the a-ZrO₂/AlNb interface was studied in r²SCAN with HSE06 band edges (remark: a learned potential made the glass; doubtful), where its p-type Schottky barrier equals 4.18 eV.
Within r²SCAN with hybrid band edges, a-Al₀.₅Mg₀.₅O₀.₇₆N₀.₃₃ on GaN (remark: a learned potential made the glass) is found to have a hole injection barrier of 0.280 eV.
hexagonal Nb₂AlC(0001) on a rhombohedral Ge₄As₂Te₇(0001) substrate was studied in r²SCAN+rVV10 with HSE06 band edges (remark: this method failed a lab check: a barrier's change between two metals on one substrate), where its p-type Schottky barrier equals 0.00659 eV.
Within r²SCAN with hybrid band edges, amorphous Si1O1.45N0.36 on GaN (remark: a learned potential made the glass) is found to have a hole injection barrier of 0.627 eV.